Computed values

formula	symmetry	system	method	remark	result
InGa6As6Sb	#160	at 8 GPa	DFT-r2SCAN	-	change in volume -9.311 %
BaLa5Se8	#82	on the lattice of BaLa5S8	SevenNet-0 (machine-learned potential)	-	elastic constant C44 26.15 GPa; Poisson's ratio (Hill average) 0.357; longitudinal speed of sound in a polycrystal 4.553 km/s; transverse speed of sound in a polycrystal 2.149 km/s; elastic Debye temperature 246.6 K
Y6In2N	Fm-3m	-	v2-sregTM	doubtful	density of states within about 0.2 eV of the Fermi level 0.740 states/eV per atom
Fe6PtPdAg2	P4mm	-	EAM (force field)	doubtful: it relaxed to a cell whose proportions differ from the given one's by over 8%	volume 13 Å³/atom